M'-YTaO4 (space group P2/c), Sn substituting for Y, 1 in 4 | r2SCAN+rVV10 | substitution energy: 7.57 eV
ordered In0.4Al0.6As0.4Sb0.6 (space group Cm), Se substitutional on As (Se_As) (next to 1 Al and 3 In), 1/6 substitution | HSE (remark: doubtful: it includes the strain energy of another functional's geometry) | substitution energy: 0.42 eV
Sr2ZnTe2F2 (space group P-4m2), O substituting for F (site 2 of 2), 1 in 8 | SCAN+rVV10 (remark: doubtful: it includes the strain energy of another functional's geometry) | substitution energy: 2.38 eV
HfTi4NbN6 (space group Pm), Zr substitutional on Ti (Zr_Ti) (site 4 of 4), 1/8 substitution | r²SCAN | substitution energy: 0.26 eV
SrCaAuSi3 (space group Fmmm), Sb substituting for Si (site 1 of 2), 1 in 12 | r²SCAN | substitution energy: 0.44 eV
famatinite Cu3SbS4 (space group I-42m), Ru substituting for Sb, 1 in 4 | MACE-MPA-0 (machine-learned potential) | substitution energy: 0.28 eV
YMnCrSi2 (space group I-4m2), Fe substituting for Mn, 1 in 5 | SevenNet-l3i5 (machine-learned potential) | substitution energy: -0.28 eV
SrIrZn2 (space group P63/mmc), Al substitutional on Zn (Al_Zn), 1/16 substitution | PET-OMat-S (machine-learned potential) | substitution energy: -0.82 eV
Pt2AgB (space group P21/m), Pb substitutional on Ag (Pb_Ag), 1/8 substitution | GGA-PBEsol | substitution energy: 0.56 eV
BaSbAs (space group P21/m), Sr substituting for Ba, 1 in 8 | HSE (remark: doubtful: it includes the strain energy of another functional's geometry) | substitution energy: 0.30 eV
L12 TiPd3 (space group Pm-3m), Au substituting for Ti, 1 in 8 | GGA-PBEsol (remark: doubtful) | substitution energy: 1.77 eV
zinc orthotitanate (space group P4322), Se substitutional on O (Se_O) (next to 1 Ti and 3 Zn), 1/16 substitution | DFT-LDA (remark: doubtful: it includes the strain energy of another functional's geometry) | substitution energy: 4.09 eV
Sc5Pb3 (space group P63/mcm), Sb substitutional on Pb (Sb_Pb), 1/12 substitution | r²SCAN | substitution energy: -0.91 eV
Ta10Ge7 (space group P-31m), Sn substitutional on Ge (Sn_Ge) (6-fold site), 1/14 substitution | r²SCAN | substitution energy: 2.50 eV
BaBOF3 (space group P21/c), S substitutional on F (S_F) (site 1 of 3), 1/24 substitution | GGA-PBEsol (remark: doubtful: the cell isn't fully relaxed) | substitution energy: 5.87 eV
Ca2Pt3PdZn4 (space group P-4m2), Cd substitutional on Zn (Cd_Zn) (site 2 of 3), 1/16 substitution | r2SCAN+D3(BJ) | substitution energy: 0.50 eV
copper germanium telluride (space group Cm), Pd substitutional on Cu (Pd_Cu), 1/10 substitution | HSE (remark: doubtful: it includes the strain energy of another functional's geometry) | substitution energy: 0.20 eV
AlB2-type scandium diboride, C substitutional on B (C_B), 1/16 substitution | PET-OMat-S (machine-learned potential) | substitution energy: 0.41 eV
FeNiGa2 (space group P4/mmm), Zn substitutional on Fe (Zn_Fe), 1/8 substitution | r²SCAN (remark: doubtful: the cells may be in different spin or electronic states, so their differences needn't come from the stated change) | substitution energy: -1.05 eV
CoNi2Ga6 (space group P-3m1), Li substitutional on Ni (Li_Ni), 1/8 substitution | r2SCAN+rVV10 (remark: doubtful) | substitution energy: 1.09 eV
Ge7C (space group Pmm2), Mn substitutional on Ge (Mn_Ge) (site 1 of 5), 1/56 substitution | PET-OMat-S (machine-learned potential) | substitution energy: 1.31 eV
TiV5Sn2 (space group P-4m2), Hf substituting for Ti, 1 in 4 | r2SCAN+SOC | substitution energy: 0.54 eV
Ta2MoZn (space group P4/mmm), In substitutional on Zn (In_Zn), 1/8 substitution | r²SCAN | substitution energy: 0.55 eV
ordered In0.25Ga0.75P0.5As0.5 (space group P-4m2), Ge substitutional on P (Ge_P), 1/8 substitution | AM05 (remark: doubtful: it includes the strain energy of another functional's geometry) | substitution energy: 1.28 eV